Computed values

We ran DFT-r2SCAN on the (0001) surface of Ca3Sc2Sn3 in P63/mcm (slab: large) and found that its adsorption energy of H by r2SCAN is -0.87 eV, its adsorption energy of N by r2SCAN is -1.60 eV and its adsorption energy of H less that of N by r2SCAN is 0.74 eV.
We ran DFT-r2SCAN on a (1 2 0)-oriented surface of MgCo₁₀Zn₄Si₅ in I4/m, No. 87 and found that its adsorption energy of H by r2SCAN is -0.93 eV.
When a (1 1 0)-oriented surface of beta-molybdenum digermanide (slab: large) is calculated with DFT-r2SCAN, the adsorption energy of H by r2SCAN is -0.24 eV, the adsorption energy of S by r2SCAN is -1.40 eV and the adsorption energy of H less that of S by r2SCAN is 1.17 eV.
We ran DFT-r2SCAN on the (110) surface of Ni2PtCu2Al5 in P4/mmm (slab: large) and found that its adsorption energy of H by r2SCAN is -0.48 eV, its adsorption energy of CH3 by r2SCAN is 0.77 eV and its adsorption energy of H less that of CH3 by r2SCAN is -1.25 eV.
We ran DFT-r2SCAN on a (0 0 1)-oriented surface of Zn₅Ga₁₆Sn₃Sb₂₄ in P2, No. 3 (slab: large) and found that its adsorption energy of H by r2SCAN is 0.01 eV, its adsorption energy of O by r2SCAN is 0.59 eV and its adsorption energy of H less that of O by r2SCAN is -0.58 eV.
We ran DFT-r2SCAN on a (0 0 1)-oriented surface of Cu₄NiPt₄IrTe₁₁I₄ in C2/m, No. 12 (slab: large) and found that its adsorption energy of H by r2SCAN is -0.30 eV, its adsorption energy of S by r2SCAN is -1.15 eV and its adsorption energy of H less that of S by r2SCAN is 0.85 eV.
We ran DFT-r2SCAN on the (201) surface of KTi2S4 in P21/m (slab: large) and found that its adsorption energy of H by r2SCAN is 0.33 eV, its adsorption energy of OH by r2SCAN is -0.45 eV and its adsorption energy of H less that of OH by r2SCAN is 0.77 eV.
We ran DFT-r2SCAN on a (0 1 0)-oriented surface of MoGa₂ in Cmcm, No. 63 and found that its adsorption energy of H by r2SCAN is -0.23 eV.
We ran DFT-r2SCAN on the (0001) surface of WPd3 in R-3m (slab: large) and found that its adsorption energy of H by r2SCAN is -0.06 eV, its adsorption energy of OH by r2SCAN is 0.19 eV and its adsorption energy of H less that of OH by r2SCAN is -0.25 eV.
When a (1 1 0)-oriented surface of CuAuAl in I4mm, No. 107 (slab: large) is calculated with DFT-r2SCAN, the adsorption energy of H by r2SCAN is 0.15 eV, the adsorption energy of CO by r2SCAN is -0.62 eV and the adsorption energy of H less that of CO by r2SCAN is 0.76 eV.
We ran DFT-r2SCAN on a (0 0 1)-oriented surface of HfTiSb in I4/mmm, No. 139 (slab: large) and found that its adsorption energy of H by r2SCAN is -0.18 eV, its adsorption energy of N by r2SCAN is -0.82 eV and its adsorption energy of H less that of N by r2SCAN is 0.64 eV.
When Hf₂CN in I4₁/amd, No. 141 (slab: large) is calculated with DFT-r2SCAN, the adsorption energy of H by r2SCAN is -0.01 eV, the adsorption energy of S by r2SCAN is -1.34 eV and the adsorption energy of H less that of S by r2SCAN is 1.33 eV.
We ran DFT-r2SCAN on a (0 1 0)-oriented surface of Cu₂₇Pb₂Sn₂₄Sb₄ in C2/m, No. 12 (slab: large) and found that its adsorption energy of H by r2SCAN is -0.32 eV.
When a (2 0 1)-oriented surface of Pd₅Ga₂Ge in Pbam, No. 55 (slab: large) is calculated with DFT-r2SCAN, the adsorption energy of H by r2SCAN is -0.38 eV, the adsorption energy of S by r2SCAN is -1.19 eV and the adsorption energy of H less that of S by r2SCAN is 0.81 eV.
We ran DFT-r2SCAN on a (0 1 0)-oriented surface of Mn₂Al₅ in Cmcm, No. 63 (slab: large) and found that its adsorption energy of H by r2SCAN is 0.03 eV, its adsorption energy of N by r2SCAN is -0.97 eV and its adsorption energy of H less that of N by r2SCAN is 1.01 eV.
We ran DFT-r2SCAN on a (0 0 1)-oriented surface of PtGa in Pnma, No. 62 and found that its adsorption energy of H by r2SCAN is -0.16 eV, its adsorption energy of S by r2SCAN is -0.15 eV and its adsorption energy of H less that of S by r2SCAN is -0.01 eV.